| crystal | system | method | remark | result |
|---|---|---|---|---|
| amorphous In-Zn mixed oxide with a molar In-to-Zn ratio of 5:1 | In atom (bonded to 6 O at 2.08 to 2.33 Å), defect-free quenched configuration #1 | r²SCAN with semicore states | such values missed their lab check, which had only other elements; a learned potential made the glass | ¹¹⁵In C_Q 199 MHz |
| clean (110) surface of RuAl | surface Ru atom (bonded to 6 Al and 4 Ru, and to Si of the adsorbate; 0.1 Å above the adsorbate-free surface's top heavy atom; one of 2 alike) beside intact adsorbed SiF2, adsorption density 1.00 nm⁻² | r²SCAN+rVV10 | - | length of the shortest ruthenium–aluminum bond 2.57 Å; longest Ru-Al bond distance 2.64 Å; smallest bonded Ru–Ru distance 2.87 Å; largest bond length d(Ru–Ru) 3.07 Å; Ru–Si(ads) bond length 2.36 Å |
| gaseous Zn(SiMe3) | name: (trimethylsilyl)zinc | ωB97X-D3(BJ) | - | Hirshfeld charge of the zinc atom 0.06 e; Hirshfeld charge on the trimethylsilyl ligand -0.06 e; spin population (Hirshfeld) of the zinc atom 0.67; Hirshfeld spin population on the trimethylsilyl ligand 0.33 |
| Mn monomer on W(110) | - | r²SCAN+rVV10 | - | d_min(adatom–W) at the saddle point of the lowest-energy hopping path 2.58 Å; vertical distance above the clean surface's outermost atom at the saddle of the minimum-barrier hop 2.15 Å; Bader charge at the saddle point for the most favorable hop 0.33 e; adatom local spin magnetic moment, magnitude, by Hirshfeld analysis at the saddle of the minimum-barrier hop 4.37 μB |
| CH2C(O)O* → CHC(O)O* + H* on Rh(111) | - | harmonic transition-state theory on optB88-vdW//rev-vdW-DF2 | the same calculation in rev-vdW-DF2 missed its lab check on barriers | log10 of the forward rate coefficient in s⁻¹ at 200 °C 5.6; log10 of the forward rate coefficient in s⁻¹ at 300 °C 7.0; log10 of the forward rate coefficient in s⁻¹ at 400 °C 8.0; base-10 logarithm of the per-site reverse rate constant in s⁻¹ at 300 °C and unit coverages 8.2 |
| the gas-phase dissociative electron attachment e⁻ + AlCl2(OSiH3) → AlCl(OSiH3) + Cl⁻ | - | PBE0-D3(BJ)//ωB97X-D3(BJ) | not checked against measurements | thermochemical threshold at 0 K 1.35 eV |
| a free-standing (010) film of 5 cation layers cut from non-polar orthorhombic (Pbcn) HfO2 | indexed on a 4.9 × 5.7 × 5.2 Å cell, bare | one-shot HSE06 on r²SCAN+rVV10 orbitals and geometries | not checked against measurements; the k-mesh can miss a band edge | electron affinity E_vac − EC (bulk EC, avg. of both faces) 1.98 eV |
| reaction Ru(EtCp)(dmpd)* → Ru(cyclo[C(CHCH3)CHCHCHCH])(dmpd)* + H* on Ru(0001) precovered with 1.3 (EtCp) per nm² | 1.59 nm² cell, dmpd: 2,4-dimethylpentadienyl | optB88-vdW//rev-vdW-DF2 | the same calculation in rev-vdW-DF2 missed its lab check on clean surfaces' barriers; any barrier to entering the layer is left out | energy of the activated complex relative to the reactant in the gas phase -0.73 eV |